Calculated properties

When a Ga vacancy holding 2 added H near the Al2O3-on-GaN(0001) interface (Al2O3/GaN interface 1, gallium-polar (0001) orientation of the GaN, 3.4 Å into the GaN) is calculated with DFT-r2SCAN (remark: one site in one model; a metastable level in HSE06; includes a wider rearrangement of the stack; an unsure charge correction; the same calculation in HSE06 missed its lab check), the +5/+4 CTL relative to the GaN VBM is 0.00 eV. When the O-decorated V_N near the interface between SiO2 and GaN(1-100) (at a depth of 0.5 Å in the GaN from interface 1) is calculated with DFT-r2SCAN (remark: one site in one model; a metastable level in HSE06; the same calculation in HSE06 missed its lab check), the 0/-1 CTL relative to the GaN VBM is 2.16 eV. When a Ga vacancy near the interface of HfO2 on GaN(0001) (3.5 Å into the GaN from interface 1, the Ga face, (0001), of GaN against HfO2, at a site bonded to 4 N) is calculated with DFT-r2SCAN (remark: one site in one model; a metastable level in HSE06; the defect moves or rebonds away from this site; includes a wider rearrangement of the stack; the same calculation in HSE06 missed its lab check), the +2/-1 CTL relative to the GaN VBM is 1.02 eV. When an N vacancy near the interface of Si3N4 on GaN(1-100) (1.3 Å into the amorphous Si3N4 from interface 2, at a site bonded to 3 Si) is calculated with HISS (remark: one site in one model; a metastable level in HSE06; the defect moves or rebonds away from this site; not converged with the cell's size; the same calculation in HSE06 missed its lab check), the +3/+2 CTL relative to the GaN VBM is 2.32 eV and the +2/+1 CTL relative to the GaN VBM is 2.16 eV. We ran DFT-HSE06 on a near-interface V_Al in a pseudomorphic Al0.5Ga0.5N/GaN(0001) heterostructure (3.5-Å depth in Al0.5Ga0.5N relative to interface 2, where Al0.5Ga0.5N meets the (000-1) N-face of GaN, 4 bonds to N) (remark: one site in one model; a metastable level; a broken-symmetry spin state; this method missed its lab check) and found that its +1/0 CTL relative to the GaN VBM is 0.56 eV, its CTL (+1/0) depth below the GaN CBM is 2.65 eV, its +1/0 CTL relative to the Al0.5Ga0.5N VBM is 0.97 eV and its CTL (+1/0) depth below the Al0.5Ga0.5N CBM is 3.18 eV. When the N_O substitutional defect near the Al2SiO5/GaN(0001) interface (a-Al2SiO5/GaN(0001) (Ga face) interface 1, site in the a-Al2SiO5 0.8 Å from the interface, 2 Al + 1 Ga neighbours) is calculated with DFT-r2SCAN (remark: one site in one model; the same calculation in HSE06 missed its lab check), the 0/-1 CTL relative to the GaN VBM is 1.63 eV. We ran DFT-r2SCAN on an Al vacancy near the interface of pseudomorphic Al0.25Ga0.75N on GaN(0001) (4.2 Å into the Al0.25Ga0.75N from interface 1, the Ga face, (0001), of GaN against Al0.25Ga0.75N, at a site bonded to 4 N) (remark: one site in one model; a metastable level in HSE06; the defect moves or rebonds away from this site; a broken-symmetry spin state; the same calculation in HSE06 missed its lab check) and found that its +2/+1 CTL relative to the GaN VBM is 0.06 eV.